Relaxed structures from a DFT study of gaseous ZrCl3(hmds); name: (bis(trimethylsilyl)amido)trichlorozirconium

They can include metastable forms and fragments. An ion may have rearranged or come apart. Learned potentials proposed many of the starting structures.

The neutral form of ZrCl3(hmds) (6 C, 3 Cl, 18 H, 1 N, 2 Si and 1 Zr atoms, singlet), relaxed in ωB97X-D3(BJ):
31
pbc="F F F"
Zr -0.254 1.942 1.681
Cl -2.236 3.208 1.544
Cl 0.311 0.988 3.763
Cl 1.443 3.505 1.324
C 1.223 2.046 -1.966
Si 1.228 0.503 -0.919
C 1.019 -0.946 -2.086
C 2.832 0.28 0.01
N -0.085 0.583 0.254
Si -1.183 -0.747 0.552
C -2.449 -0.175 1.825
C -2.171 -1.222 -0.958
C -0.25 -2.198 1.261
H 1.408 2.959 -1.384
H 2.006 1.974 -2.739
H 0.254 2.154 -2.479
H 0.156 -0.812 -2.755
H 1.921 -0.995 -2.718
H 0.921 -1.916 -1.578
H 3.034 1.119 0.693
H 3.679 0.204 -0.691
H 2.802 -0.646 0.607
H -3.215 0.477 1.383
H -2.089 0.286 2.758
H -2.948 -1.101 2.155
H -1.6 -1.835 -1.667
H -3.052 -1.805 -0.642
H -2.534 -0.325 -1.485
H 0.223 -1.91 2.213
H -0.932 -3.041 1.46
H 0.539 -2.556 0.584

The cation of ZrCl3(hmds) (6 C, 3 Cl, 18 H, 1 N, 2 Si and 1 Zr atoms, charge +1, doublet), relaxed in ωB97X-D3(BJ):
31
pbc="F F F"
Zr 0.279 0.213 -2.686
Cl -1.752 -0.556 -3.445
Cl 1.887 -1.209 -3.495
Cl 0.89 2.334 -3.312
C 2.965 -0.531 -0.025
Si 1.225 -1.034 0.393
C 0.941 -0.954 2.221
C 0.676 -2.679 -0.294
N 0.181 0.123 -0.535
Si -1.2 1.062 0.174
C -1.786 2.28 -1.105
C -0.645 1.971 1.691
C -2.451 -0.289 0.47
H 3.213 -0.616 -1.092
H 3.647 -1.198 0.528
H 3.169 0.498 0.31
H -0.108 -1.106 2.513
H 1.306 -0.017 2.664
H 1.524 -1.776 2.671
H 0.85 -2.796 -1.373
H 1.261 -3.46 0.221
H -0.388 -2.864 -0.079
H -2.046 1.866 -2.091
H -1.084 3.115 -1.238
H -2.725 2.704 -0.709
H -1.372 2.779 1.874
H 0.339 2.445 1.55
H -0.61 1.339 2.587
H -2.73 -0.799 -0.464
H -3.357 0.189 0.879
H -2.102 -1.034 1.198

The anion of ZrCl3(hmds) (6 C, 3 Cl, 18 H, 1 N, 2 Si and 1 Zr atoms, charge -1, doublet), relaxed in ωB97X-D3(BJ):
31
pbc="F F F"
Zr -0.066 2.051 1.585
Cl -2.037 3.347 0.945
Cl 0.627 0.829 3.593
Cl 1.626 3.808 1.596
C 1.16 2.091 -1.873
Si 1.163 0.495 -0.884
C 1.082 -0.914 -2.138
C 2.807 0.337 0.013
N -0.138 0.467 0.226
Si -1.232 -0.794 0.58
C -2.484 -0.198 1.85
C -2.228 -1.348 -0.921
C -0.348 -2.294 1.289
H 1.314 2.966 -1.223
H 1.965 2.084 -2.629
H 0.196 2.218 -2.393
H 0.203 -0.814 -2.795
H 1.983 -0.894 -2.774
H 1.035 -1.902 -1.652
H 2.959 1.179 0.707
H 3.652 0.326 -0.697
H 2.834 -0.594 0.603
H -3.109 0.613 1.446
H -2.011 0.16 2.779
H -3.144 -1.038 2.126
H -1.606 -1.87 -1.664
H -3.033 -2.035 -0.61
H -2.692 -0.477 -1.41
H 0.191 -1.998 2.203
H -1.056 -3.101 1.546
H 0.387 -2.7 0.575

The neutral form of ZrCl2(hmds) (6 C, 2 Cl, 18 H, 1 N, 2 Si and 1 Zr atoms, doublet), relaxed in ωB97X-D3(BJ):
30
pbc="F F F"
Zr 2.593 0.352 0.334
Cl 3.679 2.342 -0.399
Cl 3.814 -1.664 0.455
C -0.244 -2.764 0.049
Si 0.002 -1.236 -0.996
C -1.627 -0.723 -1.761
C 1.221 -1.592 -2.367
N 0.64 0.043 0.004
Si -0.286 1.162 0.941
C -1.117 2.455 -0.116
C 0.949 2.059 2.06
C -1.528 0.296 2.033
H -0.962 -2.58 0.864
H -0.624 -3.603 -0.556
H 0.711 -3.077 0.501
H -2.017 -1.546 -2.382
H -2.392 -0.49 -1.004
H -1.506 0.158 -2.41
H 1.418 -0.691 -2.97
H 0.813 -2.364 -3.04
H 2.182 -1.967 -1.981
H -1.873 2.014 -0.782
H -0.375 2.976 -0.742
H -1.619 3.207 0.515
H 1.315 1.446 2.898
H 1.808 2.539 1.556
H 0.395 2.905 2.502
H -2.282 -0.24 1.437
H -1.03 -0.438 2.687
H -2.059 1.02 2.672

The cation of ZrCl2(hmds) (6 C, 2 Cl, 18 H, 1 N, 2 Si and 1 Zr atoms, charge +1, singlet), relaxed in ωB97X-D3(BJ):
30
pbc="F F F"
Zr 1.931 0.3 -0.117
Cl 2.759 1.829 -1.682
Cl 3.207 -0.97 1.375
C -0.734 -2.841 -0.266
Si -0.233 -1.284 -1.124
C -1.238 -0.831 -2.605
C 1.602 -1.52 -1.741
N -0.016 0.032 -0.036
Si -0.48 1.19 1.148
C -1.55 2.529 0.46
C 1.256 1.99 1.537
C -1.083 0.414 2.712
H -1.743 -2.731 0.162
H -0.76 -3.691 -0.966
H -0.041 -3.087 0.554
H -1.261 -1.655 -3.336
H -2.278 -0.622 -2.307
H -0.841 0.066 -3.103
H 2.034 -0.758 -2.416
H 1.424 -2.375 -2.412
H 2.381 -1.922 -1.062
H -2.525 2.114 0.157
H -1.091 2.997 -0.424
H -1.74 3.312 1.211
H 2.011 1.414 2.109
H 1.75 2.62 0.771
H 0.918 2.735 2.275
H -2.035 -0.111 2.533
H -0.359 -0.318 3.102
H -1.264 1.173 3.49

The anion of ZrCl2(hmds) (6 C, 2 Cl, 18 H, 1 N, 2 Si and 1 Zr atoms, charge -1, singlet), relaxed in ωB97X-D3(BJ):
30
pbc="F F F"
Zr -0.181 2.118 1.852
Cl -1.527 1.805 3.827
Cl 0.972 4.187 1.399
C -0.54 -2.365 0.266
Si 0.471 -0.978 1.058
C 2.284 -1.313 0.684
C 0.225 -1.22 2.903
N -0.036 0.566 0.495
Si -0.454 0.879 -1.144
C 0.707 -0.02 -2.335
C -0.297 2.687 -1.623
C -2.209 0.335 -1.549
H -0.193 -3.34 0.648
H -0.468 -2.389 -0.832
H -1.604 -2.258 0.533
H 2.582 -2.309 1.055
H 2.909 -0.555 1.182
H 2.494 -1.272 -0.396
H 0.519 -2.254 3.16
H -0.826 -1.077 3.198
H 0.832 -0.523 3.5
H 1.742 0.332 -2.195
H 0.413 0.205 -3.375
H 0.701 -1.114 -2.213
H -0.992 3.33 -1.063
H 0.72 3.069 -1.445
H -0.519 2.782 -2.701
H -2.92 0.889 -0.915
H -2.449 0.543 -2.606
H -2.356 -0.74 -1.367
